Computed values

Crystal; Case; Method; Remark; Classical barrier to electron trapping by the defect in charge state 0, from configuration-coordinate curves [eV]
monoclinic hafnium(IV) oxide; F at the O position, O site type: 3 × Hf at mean 2.08 Å, spin polarization 1 μB at q = 0 and 0 μB at q = -1; HSE06 hybrid DFT; such barriers missed their lab check, and real ones can be far lower; 0.14